{"formula": "InN", "xc": "PBE0", "calculated energy band gap [eV]": 1.42, "lab value": "band gap = 0.69 eV"}
{"formula": "Pd₆Ge₂Si", "sg": "P-62m", "xc": "WC", "calculated energy band gap [eV]": 0.00}